At the r2SCAN+rVV10 level, P-1 HfZrO4(001) [baddeleyite (001)] on Pbcm TlF(100) shows a W_sep of 0.51 J m-2, a shortest nearest-neighbor distance across the interface of 2.94 angstrom and an interface dipole Δ of 1.03 eV. At the r2SCAN+rVV10 level, R-3m HgIn(10-14) on I-4 ZnIn2Se4(100) (remark: this method failed a lab check: work of separation) shows a W_sep of 0.76 J m-2.